First-principles data

| Crystal | Space group | Method | Magnetic moment [μB per atom] |
|---|---|---|---|
| Cs$_{2}$Rb$_{4}$SbP | R$\bar{3}$m | r²SCAN+rVV10 | 0.00 |